We ran DD-RSH-CAM on interstitial Mo in h-BN (P63/mmc) (remark: a lower state may be missing; this method missed its lab check) and found that its highest stable charge is 3 e and its lowest stable charge is -2 e.
We ran HSE on As on C's site in 3C-SiC (F-43m) (remark: a further charge may be stable; this method missed its lab check) and found that its highest stable charge is 1 e and its lowest stable charge is 0.00 e.
When O_P in GaP is calculated with r2SCAN with HSE06 band edges (remark: this method missed its lab check), the highest stable charge is 1 e and the lowest stable charge is -1 e.
We ran HSE on P_Ga in CuAu-ordered GaAlAs2 (alloy with ordered site occupancies) and found that its highest stable charge is 2 e and its lowest stable charge is -1 e.
We ran DD-RSH-CAM on B_O in tetragonal HfO2 and found that its highest stable charge is 5 e and its lowest stable charge is -3 e.
We ran HSE on Ru on Cu's site in Cu2O (Pn-3m) and found that its highest stable charge is 1 e and its lowest stable charge is -1 e.
When As_In in InP is calculated with HSE, the highest stable charge is 2 e and the lowest stable charge is 0.00 e.
When C_As in α-As2Te3 (C2/m) (Wyckoff position 4i, 3-fold coordinated by Te, average bond length 2.67 Å) is calculated with DD-RSH-CAM (remark: a lower state may be missing; this method missed its lab check), the highest stable charge is 1 e and the lowest stable charge is 0.00 e.
We ran DD-RSH-CAM on interstitial B in C (Fd-3m) (remark: a lower state may be missing; this method missed its lab check) and found that its highest stable charge is 1 e.
When Mg_B in Al7BN8 (Cm) (alloy with ordered site occupancies) is calculated with DD-RSH-CAM (remark: a further charge may be stable; this method missed its lab check), the highest stable charge is 0.00 e and the lowest stable charge is -1 e.
When B on Zr's site in ZrO2 (Pca21) is calculated with DD-RSH-CAM (remark: the carriers may be the host's own; a charge may not be stable; this method missed its lab check), the highest stable charge is 3 e.
We ran r2SCAN+rVV10 with HSE06 band edges on As_W in 2H-WSe2 (P63/mmc) (remark: a further charge may be stable; this method missed its lab check) and found that its highest stable charge is 0.00 e and its lowest stable charge is -1 e.
When Mn_In in bixbyite In2O3 (Ia-3) (Wyckoff position 24d, coordinated by 6 O at an average distance of 2.19 Å) is calculated with HSE (remark: a further charge may be stable; a charge may not be stable; the carriers may be the host's own; this method missed its lab check), the highest stable charge is 2 e.
When Au_Mo in molybdenite (MoS2) (P63/mmc) is calculated with HSE, the highest stable charge is 0.00 e.
We ran DD-RSH-CAM on Na on Ga's site in alpha-Ga2O3 (R-3c) and found that its highest stable charge is 4 e and its lowest stable charge is -2 e.
When Zr_Sc in cubic Sc2O3 (lattice site of multiplicity 8 and Wyckoff letter a, bonded to 6 O, bond lengths averaging 2.12 Å) is calculated with DD-RSH-CAM (remark: this method missed its lab check), the highest stable charge is 1 e and the lowest stable charge is -1 e.
We ran DD-RSH-CAM on Ce_Y in cubic Y2O3 (Ia-3) (lattice site of multiplicity 8 and Wyckoff letter a, bonded to 6 O, bond lengths averaging 2.28 Å) (remark: not checked against measurements) and found that its highest stable charge is 1 e.
We ran DD-RSH-CAM on F_i in tetragonal GeO2 (remark: a lower state may be missing; a further charge may be stable; this method missed its lab check) and found that its highest stable charge is 1 e and its lowest stable charge is -1 e.
When interstitial Na in HfZrO4 (Cmmm) is calculated with r2SCAN with HSE06 band edges (remark: the carriers may be the host's own; a lower state may be missing; a further charge may be stable), the highest stable charge is 1 e and the lowest stable charge is 0.00 e.
We ran HSE on Be on Ti's site in rutile TiO2 (P42/mnm) (remark: a further charge may be stable) and found that its highest stable charge is 2 e and its lowest stable charge is -2 e.
We ran HSE on Ge on Si's site in α-Si3N4 (P31c) (on the 6c site with 4 N neighbours at a mean 1.74 Å) (remark: a further charge may be stable) and found that its highest stable charge is 0.00 e and its lowest stable charge is -2 e.
When Co on Al's site in InAl7N8 (Cm) (an ordered alloy, on the 4b site with 4 N neighbours at a mean 1.89 Å) is calculated with DD-RSH-CAM (remark: this method missed its lab check), the highest stable charge is 1 e and the lowest stable charge is -1 e.
We ran HSE on Hf on Ga's site in wurtzite GaN (P63mc) (remark: a further charge may be stable; this method missed its lab check) and found that its highest stable charge is 1 e and its lowest stable charge is 0.00 e.
When Cl_F in cubic CaF2 is calculated with DD-RSH-CAM (remark: a further charge may be stable; the carriers may be the host's own; a charge may not be stable), the highest stable charge is 4 e.
When As_Si in zinc-blende GeSi is calculated with r2SCAN with HSE06 band edges (remark: a further charge may be stable; this method missed its lab check), the highest stable charge is 1 e and the lowest stable charge is 0.00 e.
When Cd_In in ZnInGaO4 (R3m) is calculated with DD-RSH-CAM (remark: this method missed its lab check), the highest stable charge is 1 e and the lowest stable charge is -1 e.
When B_Si in Si2CN4 (Aea2) is calculated with HSE (remark: a further charge may be stable; not checked against measurements), the highest stable charge is 0.00 e and the lowest stable charge is -1 e.
We ran HSE on H_i in zinc-blende BP (remark: not checked against measurements) and found that its highest stable charge is 1 e and its lowest stable charge is -1 e.
We ran HSE on Be_Si in Si (remark: a further charge may be stable) and found that its highest stable charge is 0.00 e and its lowest stable charge is -2 e.
We ran DD-RSH-CAM on Sb_Cd in zinc-blende CdS (F-43m) (remark: a further charge may be stable) and found that its highest stable charge is 3 e and its lowest stable charge is 0.00 e.
We ran HSE on Al_i in Ta3N5 (Cmcm) (remark: a further charge may be stable; a lower state may be missing; this method missed its lab check) and found that its highest stable charge is 3 e and its lowest stable charge is 0.00 e.
We ran HSE on As_Y in trigonal YOF and found that its highest stable charge is 2 e and its lowest stable charge is -2 e.